First-principles data

KLiHfO3 (Cmcm, No. 63) by r2SCAN => shortest Li–O distance 1.85 Å, shortest Hf–O distance 2.11 Å, shortest K–O distance 2.80 Å